Computed values

compound  functional  remark  result
the Σ39 (752)[-111] symmetric tilt grain boundary in bcc Ta  DFT-r2SCAN  not checked against measurements  work of separation to the crystal's plain, relaxed faces 4.27 J/m²; work of cleaving the perfect crystal on the boundary's planes 5.62 J/m²
Σ51(117)[1-10] symmetric tilt GB in fcc Au  DFT-r2SCAN  not checked against measurements  work of separation to the crystal's plain, relaxed faces 1.79 J/m²; work of cleaving the perfect crystal on the boundary's planes 2.13 J/m²
Σ7 (21-30)[0001] symmetric tilt grain boundary in hcp Re  DFT-r2SCAN  not checked against measurements  work of separation to the crystal's plain, relaxed faces 5.10 J/m²; work of cleaving the perfect crystal on the boundary's planes 6.70 J/m²
the Σ31 (7-32)[11-2] symmetric tilt grain boundary in rock-salt TiN  DFT-r2SCAN  not checked against measurements  work of separation to the crystal's plain, relaxed faces 2.63 J/m²; work of cleaving the perfect crystal on the boundary's planes 5.31 J/m²
the Σ7 (21-30) twin boundary in WC-type WC  DFT-r2SCAN  not checked against measurements  work of separation to the crystal's plain, relaxed faces 5.04 J/m²; work of cleaving the perfect crystal on the boundary's planes 8.24 J/m²
Σ19 [-111] symmetric tilt GB with boundary plane (532) in BCC Nb  DFT-r2SCAN  not checked against measurements; may depend on the cell's size  work of separation to the crystal's plain, relaxed faces 4.14 J/m²
[1-210](10-14) STGB of hcp Hf  DFT-r2SCAN  not checked against measurements; may depend on the cell's size  work of separation to the crystal's plain, relaxed faces 3.27 J/m²
(112)[1-10] STGB in rutile TiO2  DFT-r2SCAN  not checked against measurements; may depend on the cell's size  work of separation to the crystal's plain, relaxed faces 2.10 J/m²
[001] symmetric tilt GB Σ25(710) of body-centred cubic Fe  DFT-r2SCAN  not checked against measurements; r2SCAN probably overstates its magnetism  work of separation to the crystal's plain, relaxed faces 3.78 J/m²
[1-210](10-19) STGB of hcp Ru  DFT-r2SCAN  not checked against measurements  work of separation to the crystal's plain, relaxed faces 4.40 J/m²; work of cleaving the perfect crystal on the boundary's planes 6.20 J/m²
Σ3 (55-1)/(117)[1-10] ATGB in fcc Al  DFT-r2SCAN  not checked against measurements  work of separation to the crystal's plain, relaxed faces 1.83 J/m²; work of cleaving the perfect crystal on the boundary's planes 2.24 J/m²
Σ3 [1-10] (44-5)_1/(-2-27)_2 asymmetric tilt boundary in a bcc W bicrystal  DFT-r2SCAN  not checked against measurements  work of separation to the crystal's plain, relaxed faces 6.69 J/m²; work of cleaving the perfect crystal on the boundary's planes 7.92 J/m²
the Σ7 (41-50) twin boundary in WC-type TaN  DFT-r2SCAN  not checked against measurements; a lower structure may exist  work of separation to the crystal's plain, relaxed faces 4.24 J/m²